{"compound": "As₂S₆TiTl₂", "space_group": "#147", "method": "PET-MAD-S 1.6 (machine-learned potential)", "V/N [Å³/atom]": 24.8}